- BaSrLuH7 [C2/c], (101) surface: r²SCAN E_surf 0.45 J/m²
- Ga29Ho15Sb [Cm], (0 0 1) facet: r²SCAN E_surf 0.96 J/m²
- H3K3Pd [P4_2/mnm], (1 1 2) facet: r²SCAN (remark: perhaps lowered by a distortion) E_surf 0.31 J/m²
- As2HgMg2 [Ibca], (0 0 1) facet: r²SCAN (remark: perhaps lowered by a distortion) E_surf 0.60 J/m²
- F6K3La [Ia-3], (1 1 0) facet: r²SCAN+rVV10 E_surf 0.45 J/m²
- Y5Ag2Sb [I4/mcm], (100) surface: r²SCAN+rVV10 E_surf 1.22 J/m²
- AgCsF12H8N2Zn4 [Pm], (0 0 1) facet: r²SCAN E_surf 0.44 J/m²
- Zn4O(SeO4)3 [F-43c], (110) surface: r²SCAN E_surf 0.37 J/m²
- AgGaHgSe4Zn [I-4], (1 1 0) facet: r²SCAN+rVV10 E_surf 0.45 J/m²
- CF2O4S [P4_2cm], (2 0 3) facet: r²SCAN+rVV10 E_surf 0.11 J/m²
- Ag4CrSn3Te8 [R-3m], (12-32) facet: r²SCAN E_surf 0.34 J/m²
- AsCa4LaSe4 [I4/m], (3 1 0) facet: r²SCAN+rVV10 E_surf 0.60 J/m²
- IrGa [P213], (210) surface: r²SCAN E_surf 1.91 J/m²
- AgCuGa2O4 [P-6m2], (10-10) facet: r²SCAN E_surf 0.88 J/m²
- O6Ti2V [P4_2/mnm], (1 0 0) facet: r²SCAN+U+rVV10 E_surf 1.23 J/m²
- Pt2SbAs3 [P21], (100) surface: r²SCAN+rVV10 E_surf 1.32 J/m²
- InKLa4Te4 [P2/m], (0 0 1) facet: r²SCAN+rVV10 E_surf 0.49 J/m²
- InTe2Th3 [Cmcm], (0 1 0) facet: r²SCAN+rVV10 E_surf 0.53 J/m²
- Er6IrRb7S14 [R-3], (10-11) facet: r²SCAN E_surf 0.54 J/m²
- BaGd7Sc8O15F [Cm], (20-1) surface: r²SCAN (remark: may be polar) E_surf 0.82 J/m²
- Br2C3ScZr3 [P2/c], (1 0 0) facet: r²SCAN E_surf 0.03 J/m²
- Zn15GeS16 [I-43m], (211) surface: r²SCAN (remark: may be polar) E_surf 0.63 J/m²
- C2NbZr [P6_3/mmc], (10-12) facet: r²SCAN E_surf 2.37 J/m²
- CaAl2ThO6 [Pmc21], (100) surface: r²SCAN E_surf 1.47 J/m²